gaseous TaO2I⁺, doublet, cation of: iododioxotantalum; ωB97X-D3(BJ); Hirshfeld charge on Ta 1.09 e; algebraically smallest Hirshfeld charge of an individual oxygen atom -0.31 e; highest net charge on an individual oxygen atom from Hirshfeld population analysis -0.30 e; Hirshfeld charge on I 0.51 e; Hirshfeld spin population ρ_spin(Ta) -0.03; minimum stockholder (Hirshfeld) spin population at an individual O atom 0.00